DFT results

PET-MAD-S 1.6 (machine-learned potential) run on ordered Mg₀.₂₅Zn₀.₇₅Se [P4̄3m, #215] finished: formation energy from the elements = -1.01 eV atom⁻¹
revTPSS run on ordered Cd₀.₅Hg₀.₅Te [R3m, #160] (remark: doubtful: it includes the strain energy of another functional's geometry) finished: formation energy from the elements = -0.23 eV atom⁻¹
LDA run on Co1 Fe1 Ni1 [I4mm, #107] (remark: doubtful: it includes the strain energy of another functional's geometry) finished: formation energy from the elements = 0.03 eV atom⁻¹
rev-vdW-DF2 run on WO₂Br₂ (tungsten dioxydibromide) [Pmma, #51] finished: formation energy from the elements = -1.63 eV atom⁻¹; vs measured: WO2Br2 (phase not stated): formation enthalpy = -170.3 kcal/mol (298 K)
MACE-MPA-0 (machine-learned potential) run on Al1 Ga2 O6 Sc1 [P1, #1] finished: formation energy from the elements = -2.67 eV atom⁻¹
PET-OMat-S+D3(BJ) (machine-learned potential) run on ordered W₀.₂₅Mo₀.₇₅S₂ [Cm, #8], 2D slab, 1-layer finished: formation energy from the elements = -0.91 eV atom⁻¹
r²SCAN run on CaZrS₃ (calcium zirconium sulfide) [Pnma, #62] (remark: doubtful: it includes the strain energy of another functional's geometry) finished: formation energy from the elements = -2.04 eV atom⁻¹
PET-OMat-S (machine-learned potential) run on Fe1 Mn1 Ni1 Pt5 [Immm, #71] finished: formation energy from the elements = -0.27 eV atom⁻¹
revPBE run on Si4 Ti1 V1 [C2/m, #12] (remark: doubtful: it includes the strain energy of another functional's geometry) finished: formation energy from the elements = -0.37 eV atom⁻¹
TPSS run on ordered Ba₀.₅Ca₀.₅Cu₂O₂ [I4̄m2, #119] (remark: doubtful: it includes the strain energy of another functional's geometry) finished: formation energy from the elements = -1.32 eV atom⁻¹
optB86b-vdW run on ordered TlSe₀.₇₅S₀.₂₅ [Fmm2, #42] (remark: doubtful: it includes the strain energy of another functional's geometry) finished: formation energy from the elements = -0.27 eV atom⁻¹
PET-OMat-S (machine-learned potential) run on C6 Cr3 Nb1 Ta2 [Pmmm, #47] finished: formation energy from the elements = -0.15 eV atom⁻¹